{"formula": "(213) twin interface in beta-tin", "xc": "r2SCAN meta-GGA", "remark": "r2SCAN puts another bulk phase lower; a lower structure may exist; may depend on the cell's size", "shortest Sn–Sn interatomic distance [angstrom]": 2.93}